First-principles data

Na3LiH4 in Pm-3m / WC / average electron effective mass: 0.63 m_e
HfTiS2Se2 in P2/m, sheet, 1 layer / PET-OMat-S (machine-learned potential) (remark: doubtful: it includes the strain energy of another functional's geometry) / E_form: -1.3 eV per atom
Na4Ta2NbBiO12 in I4/mmm / PBEsol (remark: doubtful: it includes the strain energy of another functional's geometry) / mixing energy relative to Na2TaNbO6 and Na2TaBiO6 in the P4/mmm structure: -14.67 meV per atom
CoAuCuIn(110) in F-43m, 4.3 Å thin film / PW91 / work function Φ: 4.5 eV